At the SevenNet-0 (machine-learned potential) level, Ag2AsBiO6 (C2, monoclinic) (remark: doubtful: the cell and its end members may not have kept one structure) shows a mixing enthalpy with respect to C2/m AgAsO3 and C2/m AgBiO3 of 19.07 meV/atom.